Q: What does LDA give for a sheet of Pb2SeS (remark: doubtful: it includes the strain energy of another functional's geometry)?
A: The mixing energy relative to isostructural PbSe and PbS sheets is 0.960 meV per atom.